Formula; Symmetry; Case; Functional; Remark; Result
bare Rh(111) surface; -; O atom (bonded to C, and to 2 Rh of the surface) of intact adsorbed HCHO, at a coverage of 1.01/nm²; RPBE ΔSCF on r2SCAN+rVV10 geometries; not checked against measurements; BE(O 1s) + Φ(adsorbate-free surface) − BE(O 1s, O bonded to C in HCHO gas) -3.93 eV
Au; No. 225; under uniaxial tension along [100], all other stress components relaxed; DFT (r2SCAN); "not checked against measurements; approximate; only a few wavevectors were tested"; "true stress at the onset of the first instability (elastic) 3.53 GPa; engineering strain at which the crystal first becomes unstable in tension 7.5 %"
gaseous Se(CF3)2⁺; -; doublet, cation of: bis(trifluoromethyl)selenium; ωB97X-D3(BJ); -; "center–ligand internuclear distance R(Se–C) 2.059 Å; C–Se–C angle 97 degrees"
non-crystalline In–Ga–Zn oxide with [In]:[Ga]:[Zn] = 1:1:2; -; Zn atom (bonded to 4 O at 1.94 to 2.05 Å), quenched structure 4, no defects; LAK on r2SCAN geometries; "such values missed their lab check; a learned potential made the glass"; ⁶⁷Zn quadrupole coupling constant (C_Q) 18.8 MHz
isolated Sb⁰–Au⁰ atom pair; -; lowest-lying state found, unrestricted orbitals; scalar-relativistic r2SCAN; -; "S² expectation value at an internuclear distance of 0.9 Å 0.00; S² expectation value at an internuclear distance of 1 Å 0.00; S² expectation value at an internuclear distance of 1.1 Å 0.00; S² expectation value at an internuclear distance of 1.2 Å 2.01; S² expectation value at an internuclear distance of 1.3 Å 2.01; S² expectation value at an internuclear distance of 1.4 Å 2.01"
gas-phase reaction InF2 → InF + F; -; -; ωB97M-V//PBE0-D3(BJ); not checked against measurements; "ΔH_diss(298 K) of the bond 251.9 kJ/mol; reaction free energy at 298 K and 1 bar 221 kJ/mol; reaction free energy at 500 K and 1 bar 199 kJ/mol; reaction free energy at 700 K and 1 bar 177 kJ/mol"
elementary step PO* → O* + P* on the Al-terminated (110) surface of γ-phase TiAl; -; -; harmonic transition-state theory on r2SCAN+rVV10//rev-vdW-DF2; "the same calculation in rev-vdW-DF2 missed its lab check on barriers; the slab's lower magnetic state isn't used"; "log10 of the forward rate coefficient in s⁻¹ at 200 °C 12.5; log10 of the forward rate coefficient in s⁻¹ at 300 °C 12.6; log10 of the forward rate coefficient in s⁻¹ at 400 °C 12.6; base-10 logarithm of the per-site reverse rate constant in s⁻¹ at 300 °C and unit coverages -6.4"
SiMe3(NMe2) adsorbed on 4H-SiC(0001), with one OH on each top Si atom; -; coverage 1.02 × 10¹⁴ cm⁻², molecular state; r2SCAN+rVV10; "not checked against measurements; an idealized termination"; adsorption energy (negative if bound) -0.64 eV